Computed values

We ran LDA on polar orthorhombic (Pca21) Hf₀.₅Zr₀.₅O₂ with Gd on 12.5% of the cation sites and F on 6.25% of the anion sites (σ = 0, Hf₁₄Zr₁₄Gd₄O₆₀F₄ SQS (one configuration), homogeneous P reversal through P4_2/nmc) (remark: the same calculation in r2SCAN+rVV10 missed its lab check; the tetragonal structure is distorted; real films switch at far lower fields) and found that its homogeneous-switching coercive field from the path's steepest slope, forward is 15.6 MV/cm and its homogeneous-switching coercive field from the path's steepest slope, backward is 10.7 MV/cm. When Pca2₁ HfO₂ with 6.25% Sc on cation sites, compensated by vacancies on 1.56% of O sites ((111) thin film, in-plane biaxial strain -1%, one Hf₃₀Sc₂O₆₃ quasirandom supercell, homogeneous ferroelectric switching with the path passing through the tetragonal polymorph) is calculated with LDA (remark: the same calculation in r2SCAN+rVV10 missed its lab check; real films switch at far lower fields), the homogeneous-switching coercive field from the path's steepest slope, forward is 15.3 MV/cm and the homogeneous-switching coercive field from the path's steepest slope, backward is 13.7 MV/cm. We ran r2SCAN on polar orthorhombic (Pca21) HfO2 with Sn on 6.25% of the cation sites ((001) film at -2% biaxial strain, one quasi-random Hf30Sn2O64 cell, uniform polarization reversal with the polar and spacer layers swapping roles) (remark: the same calculation in r2SCAN+rVV10 missed its lab check; real films switch at far lower fields) and found that its homogeneous-switching coercive field from the path's steepest slope, forward is 20.2 MV/cm and its homogeneous-switching coercive field from the path's steepest slope, backward is 20.1 MV/cm. We ran r2SCAN on Pca2₁ Hf₀.₅Zr₀.₅O₂ ((011) film with ε_xx = ε_yy = +1% in the film plane, one Hf₁₆Zr₁₆O₆₄ SQS supercell, homogeneous reversal via space group Pbcm, O atoms traversing the cation planes) (remark: the same calculation in r2SCAN+rVV10 missed its lab check; real films switch at far lower fields) and found that its homogeneous-switching coercive field from the path's steepest slope, forward is 16.1 MV/cm and its homogeneous-switching coercive field from the path's steepest slope, backward is 16.3 MV/cm. When Mg,Mo-codoped polar orthorhombic HfO₂ (Pca2₁) with 3.12% Mg and 3.12% Mo on the cation sites (σ = 0, Hf₃₀MgMoO₆₄ SQS (one configuration), homogeneous P reversal through P4_2/nmc) is calculated with LDA (remark: the same calculation in r2SCAN+rVV10 missed its lab check; real films switch at far lower fields), the homogeneous-switching coercive field from the path's steepest slope, forward is 15.4 MV/cm and the homogeneous-switching coercive field from the path's steepest slope, backward is 15.7 MV/cm. We ran r2SCAN+rVV10 on Mg-Sn co-doped wurtzite AlN with 25% Mg and 25% Sn on the cation sites (zero stress, single Al₂₄Mg₁₂Sn₁₂N₄₈ SQS, homogeneous polarization switching via the nonpolar h-BN-like phase) (remark: this method missed its lab check; real films switch at far lower fields) and found that its homogeneous-switching coercive field from the path's steepest slope, forward is 24.2 MV/cm and its homogeneous-switching coercive field from the path's steepest slope, backward is 23.3 MV/cm. When Pca2₁ ZrO₂ ((011) film at +2% in-plane biaxial strain, single-domain switching via the tetragonal structure) is calculated with PBEsol (remark: the same calculation in r2SCAN+rVV10 missed its lab check; real films switch at far lower fields), the homogeneous-switching coercive field from the path's steepest slope, forward is 10.4 MV/cm and the homogeneous-switching coercive field from the path's steepest slope, backward is 10.4 MV/cm. We ran PBEsol on Pca21 ZrO₂ with S replacing 3.12% of the anions (stress-free Zr₃₂O₆₂S₂ supercell, uniform polarization switching through the Pbcm phase, oxygen passing through the cation planes) (remark: the same calculation in r2SCAN+rVV10 missed its lab check; real films switch at far lower fields) and found that its homogeneous-switching coercive field from the path's steepest slope, forward is 11.2 MV/cm and its homogeneous-switching coercive field from the path's steepest slope, backward is 11.2 MV/cm.